We ran hybrid DFT (HSE06) on Mo2AlRh [Cmmm] (on the lattice of Mo2IrRh) and found that its theoretical band gap is 0.00 eV.

We ran DFT-PBEsol on Cu₃In [P6̄m2, hexagonal] and found that its theoretical band gap is 0.00 eV.